NbPdGa in I4mm, tetragonal by DFT (r2SCAN) -> number of electrons in occupied 4p states per Ga atom 2.2, Ga 4p-band center vs. EF (occupied states) -3.94 eV
NbVTe₄ in P2/m, monoclinic by r2SCAN+rVV10 -> number of electrons in occupied 5p states per Te atom 4.2, Te 5p-band center vs. EF (occupied states) -2.83 eV